Simulation summary

| compound | space group | system | theory | remark | result |
|---|---|---|---|---|---|
| orthorhombic ordered Zr<sub>0.5</sub>Ti<sub>0.5</sub>Si(010) slab | No. 26 | 5.1 Å thick film | r2SCAN | - | density of states within about 0.2 eV of the Fermi energy 1.069 states/eV per atom |
| cubic C3 Si5 | No. 215 | - | r2SCAN | - | a-axis length 4.645 Å |
| chalcopyrite CuTlSe<sub>2</sub>(110) slab | - | 4.1 Å thick film | PBE+D3(BJ) | - | conduction band minimum below the vacuum level 4.6 eV |
| triclinic ordered W<sub>0.5</sub>Mo<sub>0.5</sub>Se<sub>2</sub> | No. 2 | Sb<sub>Mo</sub>, 1 in every 4 substituted | PBE+rVV10L | - | largest local magnetic moment (spin contribution) 0.265 μ_B |
| monoclinic As2 Sb2 Se1 Te5 | No. 6 | ultrathin sheet, 1L | PBE+D3(BJ) | - | calculated E<sub>g</sub> (direct) 0.712 eV |
| monoclinic Ge1 N4 Si2(010) slab | No. 11 | 7.4 Å thick film | LDA | - | conduction band minimum below the vacuum level 5.1 eV |
| AgBiAsI | P3m1 | (11-20) surface, 6.4 Å film | PBE | - | work function φ 4.8 eV |
| orthorhombic Ga1 Mg14 Zn1 | No. 38 | Au<sub>Mg</sub> (site 7 of 7), 1 in every 28 substituted | PBE | - | density of states within about 0.4 eV of the Fermi energy 0.390 states/eV per atom |
| cubic Br3 Ca4 I1 Si1 | No. 215 | - | HSE06 | - | calculated VBM–CBM gap 1.1 eV |
| rhombohedral Hf1 I2 N2 Zr1 | No. 160 | Cu<sub>i</sub>[0], relative to the pure elements, supercell of 24 atoms | PBE | doubtful: it includes the strain energy of another functional's geometry | E<sub>f</sub> 2.0 eV |
| tetragonal Al1 As1 Ge1 Se1 | No. 123 | As<sub>Se</sub>[0], supercell of 32 atoms | LDA | - | density of states within about 0.4 eV of the Fermi energy 0.253 states/eV per atom |
| rhombohedral Co1 Ni1 Si4 | No. 166 | Zn<sub>Si</sub> (4-fold site), 1 in every 16 substituted | PBEsol | - | a-axis length 3.781 Å; lattice constant c 18.54 Å; average nearest-neighbor distance at the 4-coordinate dopant site 2.385 Å; change in cell volume per atom 0.780 % |
| cubic Ni1 Si1 V1 | No. 216 | - | PBEsol | - | volume 13 Å³ per atom |
| In5P2As3 | Cm | neutral As-on-P antisite (site 1 of 2), 30-atom cell, from the pure elements | PBE | - | E<sub>f</sub> 0.0 eV |
| hexagonal ordered In<sub>0.5</sub>Ga<sub>0.5</sub>Se | No. 186 | ultrathin sheet, 1L | LDA | - | electron band mass 0.15 m₀ |
| orthorhombic Cd1 Hg2 Te3(010) slab | No. 44 | 6.9 Å thick film | PBEsol | - | calculated E<sub>g</sub> (direct) 1.051 eV |